We ran HSE06 on r²SCAN geometries on an O atom (bonded to 1 In, 1 Ga and 1 Zn; 2.65 Å from the defect) at an O vacancy (charge 0; the missing O was bonded to 2 In, 1 Ga and 1 Zn; nearest metals Zn at 1.7 Å, Ga at 2.0 Å, In at 2.4 Å, In at 2.6 Å and Ga at 3.2 Å) in amorphous InGaZnO_x (In/Ga/Zn molar ratio 4/1/1) (remark: such values missed their lab check; a learned potential made the glass) and found that its ¹⁷O QCC (C_Q) is 5.93 MHz.
We ran DFT (r2SCAN) on TiAl (P4/mmm) (L10 structure, in uniaxial strain normal to (110), lateral lattice held) and found that its tensile Cauchy stress σ at a strain of 1.2% is 2.45 GPa, its tensile Cauchy stress σ at a strain of 3% is 5.75 GPa, its tensile Cauchy stress σ at a strain of 6% is 10.2 GPa and its tensile Cauchy stress σ at a strain of 9% is 13.6 GPa.
We ran DD-PBE0 on HSE06 geometries on B_Si–Al_Si in hafnium silicate (I41/amd) (charge -1, spin 1/2, about Cs symmetry, nucleus: Si with 4 O at 1.63 to 1.64 Å, 4.15 Å from the atom with the most spin) and found that its spin density integrated over the atom's Voronoi cell is 0.000 electrons.
We ran rev-vdW-DF2 on adsorbed CHCCCHCHCC on Rh(100) and found that its d_min(C–Rh), adsorbate C to surface Rh is 2.00 Å and its longest intra-adsorbate C-C bond length is 1.45 Å.
We ran DFT (r2SCAN) on diffusion of interstitial Cu in cubic cadmium telluride (path: the lowest for long-range travel, charge +1) (remark: a rival form or path lies close; not checked against measurements) and found that its diffusion barrier at -1.5% volume change under isotropic (hydrostatic) strain is 0.426 eV, its diffusion barrier at +1.5% volume change under isotropic (hydrostatic) strain is 0.445 eV, its minimum hopping barrier among orientations at ε_biaxial = -2% in the (001) plane is 0.414 eV, its minimum hopping barrier among orientations at ε_biaxial = +2% in the (001) plane is 0.428 eV, its diffusion barrier for the most favourable orientation under uniaxial [110] loading, strain -1% is 0.432 eV and its diffusion barrier for the most favourable orientation under uniaxial [110] loading, strain +1% is 0.432 eV.
We ran DFT-PBEsol on the band of the Mo-O stretch of O bonded to Mo (one mode per cell) at the reacting site after the step MoO2Cl2 → MoO2Cl* + Cl* on m-WO3(001) surface without adsorbates (lateral cell size 1.1 nm²) (remark: not checked against measurements; the product may have lower forms) and found that its IR intensity per cell with the field normal to the surface is 3.4 km/mol.
We ran rev-vdW-DF2 on a bilayer of GaSe-type GaInS2 (S-In-Ga-S from the bottom) on SnSe2 sliding from AbC AccA to AbC BaaB stacking (site order bottom to top, uppercase = anion, coherently strained layers) (remark: not checked against measurements; sensitive to the choice of valence shells) and found that its interlayer binding energy (in AbC AccA stacking) is 16.50 meV/Å², its activation energy for interlayer sliding from AbC AccA stacking is 17.26 meV per unit cell, its activation energy for interlayer sliding per unit area from AbC AccA stacking is 1.392 meV/Å^2, its sliding barrier out of AbC BaaB stacking is 12.27 meV per unit cell and its peak interlayer shear stress out of AbC AccA stacking is 290 MPa.
We ran PBEsol ΔSCF on r²SCAN+rVV10 geometries on a Cl atom (bonded to W, and to Ti of the surface; one of 4 alike) of intact adsorbed WCl5 on bare C54-TiSi2(001) (coverage 0.64 per nm²) (remark: not checked against measurements; the thin slab distorts; the surface is metastable, as it has a lower form; at best metastable, as a reacted form is lower) and found that its ΔBE(Cl 2p3/2) vs. Cl bonded to H in HCl(g) (adsorbate-free surface work function Φ added) is -4.77 eV.
When intact adsorbed HNEtMe on bare TiN (100) substrate (0.86 nm⁻² coverage) is calculated with r²SCAN on r²SCAN+rVV10 geometries, the work function of the adsorbate-covered surface is 2.13 eV.
When the reaction N-Si(NCO)3* + NH3 → N-Si(NCO)2(NH2)* + HNCO (co-reactant's ligand exchange; following N-H* + Si(NCO)4 → N-Si(NCO)3* + HNCO; the grafted Si is bonded to one NH of the surface) on β-Si3N4(0001) with 6.0 NH2 and 6.0 NH per nm² (1.50 nm² cell) is calculated with r²SCAN+rVV10, the pre-reaction HOMO level of the slab relative to E_vac is -4.93 eV and the vacuum-aligned lowest empty level of the slab before the surface reaction is -1.02 eV.
When an O atom (bonded to 2 Ga and 1 Zn; to 2 Ga and 2 Zn without the defect; 2.15 Å from the defect) at an O vacancy holding one H (charge +1; as H on metal; the missing O was bonded to 2 Ga and 2 Zn; nearest metals Zn at 1.7 Å, Ga at 1.9 Å, Ga at 2.3 Å, Zn at 2.4 Å and Ga at 3.4 Å) in amorphous InGaZnO_x (In/Ga/Zn molar ratio 1/3/2) is calculated with DFT (r2SCAN) (remark: not checked against measurements; a learned potential made the glass; without the cell's charged background, about 0.2 eV higher per unit of positive charge; with the core hole its sign may differ), the initial-state O 1s binding energy relative to the average for oxygen in the defect-free film is 0.63 eV and the defect-induced initial-state shift in the O 1s binding energy of the same atom is 0.40 eV.
When the reaction B-O-H* + ZnEt2 → B-O-ZnEt* + C2H6 (next cycle's ligand exchange; following O-H* + BCl3 → O-BCl2* + HCl and then O-BCl2* + H2O → O-BCl(OH)* + HCl and then O-BCl(OH)* + H2O → O-B(OH)2* + HCl; the grafted B is bonded to one O of the surface) on α-cristobalite SiO2(101) with 4.9 single silanols per nm² (1.63 nm² cell) is calculated with HSE06-D3(BJ)//r²SCAN+rVV10, the computed band gap of the thin slab before the reaction step (surface states included) is 7.70 eV, the pre-reaction HOMO level of the slab relative to E_vac is -8.98 eV, the vacuum-aligned lowest empty level of the slab before the surface reaction is -1.28 eV, the computed thin-slab band gap with surface states for the activated complex is 5.37 eV, the computed post-reaction bandgap of the thin slab with surface states included and any volatile product desorbed is 5.79 eV and the position of the slab's highest filled level on the vacuum scale following the reaction and release of any volatile product is -7.15 eV.
We ran DD-r²SCAN on V_O–Be_Ga in monoclinic gallium oxide (CN(Ga site) = 4 O at 1.84 Å on average, CN(O site) = 3 Ga at 1.91 Å on average, total moment 1 μ_B in the 0 charge state and 0 μ_B in the -1 charge state, using the metastable structure of the -1 charge state) (remark: one charge is never the lowest (negative U)) and found that its ΔQ (0/-1) is 5.68 amu^½ Å and its maximum atomic displacement between charge states 0 and -1 is 0.55 Å.
When HO2⁻-mediated Si–H bond oxidation of the Si model cluster SiH(SiH3)2–H in water (extra explicit H2O: 2, etchant: 1 mol/L, reaction type: multistep oxidation) is calculated with PBE0-D3(BJ)/SMD//B3LYP-D4 (remark: this method missed its lab check; the change with temperature is unreliable), the decadic logarithm of the Eyring–Polanyi rate per bond in s⁻¹ at 80 °C with etchant at 1 mol dm⁻³ is 0.7.
When an O atom (bonded to 2 Ga and 1 Zn at 1.81 to 1.91 Å) in Ga-Zn-O in the amorphous phase (Ga:Zn at. ratio 2:1) (quenched structure 7, no defects) is calculated with LAK on r²SCAN geometries (remark: such values missed their lab check; a learned potential made the glass), the ¹⁷O QCC (C_Q) is 4.95 MHz.
When an O atom (bonded to 2 In and 2 Zn; 2.05 Å from the defect) at interstitial H (charge -1; as a hydroxyl; nearest metals Zn at 2.3 Å, Zn at 2.4 Å, Zn at 2.7 Å, In at 2.7 Å and In at 3.0 Å) in In-Zn-O in the amorphous phase (In:Zn at. ratio 2:1) is calculated with HSE06 on r²SCAN geometries (remark: such values missed their lab check; a learned potential made the glass; it may ionize in a larger cell; metals trap two of the electrons, and in HSE06 such forms are almost never as stable as charge +1; the sign means little, as η is near 1), the ¹⁷O QCC (C_Q) is 2.07 MHz.
We ran DFT (r2SCAN) on Be at the Cu(111)/TiN(111) coincidence interface with N-terminated TiN (area per solute 0.66 nm², supercell with 4:3 surface cells, rotation angle 30°, in-plane strains in TiN of -2.4% and -2.4%) (remark: this method missed its lab check; an idealized interface, with no sites tried inside the TiN) and found that its Rice-Wang change in work of separation per solute atom, solute on the Cu fracture surface (negative if embrittling) is 0.92 eV and its change in work of separation per unit area (solute on the Cu fracture surface) is 0.22 J/m^2.
When a free-standing (111) film of 6 cation layers cut from polar orthorhombic (Pca21) Hf0.5Zr0.5O2 (polar axis c, Hf and Zr in alternate planes, with 1 × (OH⁻ added on the positive face and H⁺ added on the negative face), doped with 2 N for O and 1 O vacancy per 45 Å² cell, dopants in the middle layers) is calculated with r²SCAN+rVV10 (remark: not checked against measurements), the average cation coordination of N is 4, the average length of the bonds formed by nitrogen is 2.140 Å, the mean Bader charge q_B of nitrogen is -1.71 e, the shortest distance from O vacancy to N is 4.15 Å, the d_min(N–N) is 4.36 Å and the average change in host bond vectors far from the dopant sites is 0.05 Å.
We ran B3LYP-D4/C-PCM on the second intermediate in the aqueous cleavage of the Si-O bond of Si(OSiH3)2(CH3)-OSiH3 (a cluster model of a low-k organosilicate) by water (helped by F⁻) (3 further explicit waters, etchant at 1 mol/L, associative path; at this point: adduct) and found that its Si–O(leaving group) distance is 1.928 Å.
We ran LC-ωPBE-D3(BJ)/SMD//B3LYP-D4 on the silicon nitride wet-etch step in which aqueous F⁻ with NH4⁺ breaks the Si-N bond of the model cluster Si(NHSiH3)2(NH2)-NHSiH3 (3 additional explicit water molecules, 1 M preassociated etchant, alternative associative pathway, not the lowest path found) (remark: this method missed its lab check; ωB97M-V's Si-N barriers are far below those from measured etch rates) and found that its Gibbs free energy of activation ΔG‡ at 25 °C for the greatest climb from the reactants or any previously reached minimum is 53.3 kJ/mol.
When the 8-formula-unit BaTiO3 perovskite supercell with 1 Na substituted for Ba and 1 Ta for Ti (1 SQS, σ = 0, Cm, a_pc ≤ b_pc ≤ c_pc, monodomain, 0 K, clamped lattice) is calculated with r²SCAN+rVV10 with PBEsol's Born charges and ε∞ (remark: this method missed its lab check; the cell is polar, so this may be a frozen ferroelectric's response; its force constants are noisier than usual), the avg. static dielectric constant κ is 54.4, the static relative permittivity along the a axis is 54.6, the zero-frequency dielectric constant for E ∥ b is 54.6 and the static permittivity ε_c is 54.1.
When a polar Pca2_1 ZrO2(001) slab between the Ti faces of two TiN(111) electrodes shorted together (8 cation layers, rock-salt TiN strained to match the film, abrupt interfaces, single domain, polarization referenced to cubic fluorite) is calculated with TASK on r²SCAN+rVV10 geometries (remark: the same calculation in HSE06 missed its lab check; a band edge is near the Fermi level in r2SCAN+rVV10, so carriers may spill into the film; electrons in the film probably pin an interface's barrier), the electron barrier Φ_e at the interface with positive bound polarization charge is 0.19 eV.
We ran PBEsol ΔSCF on r²SCAN geometries on C_O–Ba_Hf in monoclinic hafnium oxide (charge +2, on the O site with 3 Hf at 2.04 to 2.14 Å, atom: Ba with 8 O at 2.36 to 3.18 Å, part of the defect) (remark: such values missed their lab check, which had only other elements) and found that its Ba 3d BE shift referenced to the barium-on-hafnium defect with charge -2 is 1.96 eV.
We ran RPBE on the rearranged defect that replaces one Au with N in AuAl (P21/m) (unit cell angle β = 92°) (remark: not checked against measurements; a lower pair with a displaced host atom isn't counted) and found that its formation energy relative to the most stable N site in the extreme Au-rich limit, where a native defect has zero formation energy is 0.00 eV, its formation energy relative to the most stable N site in the extreme Al-rich limit, where a native defect has zero formation energy is 0.00 eV and its ΔE_f relative to the most stable N site (midpoint chemical potentials) is 0.00 eV.